intermetallic Al3Hf [I4/mmm], D0_22 structure by PBEsol + non-self-consistent spin-orbit coupling on rescaled r2SCAN geometries (remark: not checked against measurements) -> bulk ballistic conductance per area at 300 K (along [010]) 0.514 ×10¹⁵ S/m²